We ran r2SCAN meta-GGA on Nd2SnS5 (Pbam) and found that its elastic constant (C44) is 56.9 GPa, its elastic constant (C55) is 48.2 GPa and its elastic constant (C66) is 23.5 GPa.

When CaGd2O4 (Fd-3m, no. 227) is calculated with r2SCAN meta-GGA, the elastic constant (C11) is 159 GPa, the elastic constant (C12) is 91.6 GPa and the elastic constant (C44) is 56.6 GPa.